DFT results

| formula | symmetry | theory | result |
|---|---|---|---|
| tetragonal CrTiSbO6 | P4_2nm | r²SCAN+U | maximum phonon frequency 798 cm-1; mean phonon frequency 413 cm-1; equivalent Debye temperature for the first phonon frequency moment 793 K; maximum phonon gap 10 cm-1; vibrational zero-point energy 76.8 meV/atom; cv at 298 K 0.505 kJ/(kg K) |
| tetragonal V2Co2GaSb | I-42d | DFT-r2SCAN | maximum phonon frequency 351 cm-1; maximum ωLO(Γ) 351 cm-1; mean phonon frequency 220 cm-1; equivalent Debye temperature for the first phonon frequency moment 422 K; maximum phonon gap 0 cm-1; vibrational zero-point energy 41.0 meV/atom |